Computed values

- tetragonal iridium dioxide (P4₂/mnm), Be dissolved, rich limits set by the pure elements or spontaneous vacancies, ignoring other compounds: optB86b-vdW on r2SCAN geometries (remark: the same calculation in r2SCAN missed its lab check; this route is in doubt) equilibrium activation energy of diffusion by Ir vacancies, from its most stable site (Ir-rich) 6.66 eV, equilibrium activation energy of diffusion by Ir vacancies, from its most stable site (O-rich) 3.82 eV